Computed values

[HSE06] (100)-oriented LuCu2Si2 surface (I4/mmm, No. 139), 5.8 Å slab: electron work function = 4.32 eV